formula  space group  functional  remark  K/G  longitudinal sound velocity vL [km/s]  transverse acoustic velocity [km/s]  average sound velocity [km/s]  Debye temperature [K]  minimum lattice thermal conductivity [W/(m K)]
Sr₃Rh₂Ga₉ intermetallic  Immm, no. 71  r²SCAN  metallic, and in good metals electrons carry most of the heat  1.42  4.06  2.45  2.71  296  0.67